α-gallium nitride, Si<sub>N</sub> center, charge state 0, Cs symmetry, close to C3v; RPBE at r²SCAN's lattice; interatomic distance d_Si–Ga from the defect Si, averaged over 4 adjacent Ga atoms 2.232 Å